Task: estimate the r2SCAN+rVV10 result for the band of the Ge-B stretch of BH2 bonded to two Ge (mixed with the skeletal bend at Ge bonded to B, Ge and two Si; the lower in wavenumber of 2 such; one mode per cell) at the reacting site after the step BH3(g) → BH2* + H* (at the two atoms of one dimer (bare Ge and bare Ge)) on clean Si(001)-(2×1) surface (2.4 nm² supercell) (remark: the product may have lower forms).
Answer: mean length of the stretching bonds 2.215 Å, Cartesian force constant between the bond's two atoms (along the bond) 3.0 eV/Å² and share of the named motion in the band 65 %

Task: estimate the r2SCAN+rVV10 result for the band of the O-H stretch of hydrogen-bonded OH bonded to Si (the lower in wavenumber of 2 such; one mode per cell) at the reacting site before the step O-H* + SiMe2(NMe2)2 → O-SiMe(NMe2)2* + CH4 on amorphous SiO2 with 4.1 OH per nm² (1.5 nm² cell) (remark: one small patch, and a learned potential made the glass).
Answer: mean length of the stretching bonds 0.978 Å, Cartesian force constant between the bond's two atoms (along the bond) 41.0 eV/Å² and hydrogen-bond length from H to O 1.68 Å